DFT results

Li24Mn3SnCl32 (I4/mmm) was studied in r2SCAN+U, where its D_calc equals 2.37 g/cm³ and its formation energy with respect to competing phases equals 18 meV/atom.